HfSn2PtS8 in P3m1 | TM | electron effective mass: 0.59 m_e
Ag2SnTiTe4 in Fmm2 | vdW-DF2 (remark: doubtful) | electron effective mass: 0.86 m_e
YVSe4 in I4_1/a | TASK | electron effective mass: 1.51 m_e
C6H4BrNO3 in P2_1/c, pressure: 2 GPa | r2SCAN+D3(BJ) | electron effective mass: 1.60 m_e
rubidium dibromoiodide in R-3m, +1.2% uniaxial strain parallel to [0001] | DFT-LDA | electron effective mass: 0.70 m_e
C5H7N11O6 in P-1, pressure: 0.5 GPa | optB88-vdW (remark: doubtful) | electron effective mass: 4.18 m_e
La2WO6 in Pmn21, -0.75% biaxial strain in the (001) plane | optB88-vdW | electron effective mass: 1.45 m_e
C16H10CdN4O2 in P-1 | rVV10 | electron effective mass: 4.13 m_e
AgIn2PSe2 in I-4m2 | TASK | electron effective mass: 0.11 m_e
Mg3STe2 in P3m1 | r2SCAN meta-GGA | electron effective mass: 0.28 m_e
yttrium disulfide in C2/m | r2SCAN+D3(BJ) | electron effective mass: 0.43 m_e
CsNa2P in R-3m | DFT (PBEsol) (remark: doubtful: the gap is so narrow that the bands may be inverted) | electron effective mass: 0.09 m_e
LaSeO in Cmce | r2SCAN meta-GGA | electron effective mass: 0.49 m_e
YTaO4 in P-4m2, at 10 GPa | DFT (PBEsol) (remark: doubtful) | electron effective mass: 0.88 m_e
Sr4MgO5 in I4/mmm | TPSS | electron effective mass: 0.45 m_e
thortveitite (scandium disilicate), pressure: 3 GPa | MGGAC | electron effective mass: 1.87 m_e
Cd2Ge3O8 in C2/m, -1.2% uniaxial strain along [100] | r2SCAN meta-GGA | electron effective mass: 0.26 m_e
InAl3As3Sb in Amm2 | HSE06 hybrid DFT | electron effective mass: 0.11 m_e
Ir2Sn2SeS in Pc, (010) plane strained biaxially by -1.2% | r2SCAN meta-GGA | electron effective mass: 1.82 m_e
orthorhombic WSnO4 | DFT (PBEsol) | electron effective mass: 1.65 m_e
MgGaInSe2STe in P1 | DFT (PBEsol) | electron effective mass: 0.15 m_e
MgRh2S4 in Fd-3m | vdW-DF2 | electron effective mass: 0.39 m_e
Li3PSe4 in Pmn21, -1.6% biaxial strain in the (010) plane | HISS (remark: doubtful) | electron effective mass: 0.61 m_e
CuAgSbO3 in Pc, pressure: 10 GPa | r2SCAN meta-GGA | electron effective mass: 1.63 m_e
BiTlF6 in Fm-3m, +2.4% uniaxial strain parallel to [001] | HLE17 | electron effective mass: 0.51 m_e
C5H5FBrN in P21/m, at 6 GPa | rVV10 | electron effective mass: 1.24 m_e
TiGeO4 in I-4, (001) plane strained biaxially by +0.75% | DFT (PBEsol) | electron effective mass: 2.19 m_e
Pb2ZrO2Se2 in I4/mmm, +3% uniaxial strain parallel to [110] | optB88-vdW | electron effective mass: 0.29 m_e
SnGe2SiS8 in P-4 | DFT (PBEsol) | electron effective mass: 0.58 m_e
TlAgMnSnCl6 in R3 | DFT (PBEsol) (remark: doubtful) | electron effective mass: 1.43 m_e
NaGeBiTe3 in P3m1, -1% uniaxial strain parallel to [0001] | HSE06 hybrid DFT | electron effective mass: 0.18 m_e
C6H6N4O2 in P-1, +3% biaxial strain in the (001) plane, other dimensions held | HISS (remark: doubtful) | electron effective mass: 3.06 m_e